{"formula": "half-monolayer (2×1) phase of O in triply coordinated sites on Mo(110)", "case": "surface Mo atom (bonded to O and 10 Mo, and to Cl of the adsorbate; 1.1 Å below the adsorbate-free surface's top heavy atom; one of 4 alike) beside the adsorbed product of the step TiCl4 → TiCl3* + Cl*, 0.89 nm⁻² coverage", "xc": "PBEsol ΔSCF on r2SCAN+rVV10 geometries", "remark": "its lab check passed, but had no case like this; the product may have lower forms", "core-level Mo 3d5/2 binding energy (from the Fermi level, calibrated to one measured line) [eV]": 228.00, "core-level Mo 3d5/2 binding-energy shift (relative to the substrate's own line) [eV]": 0.11}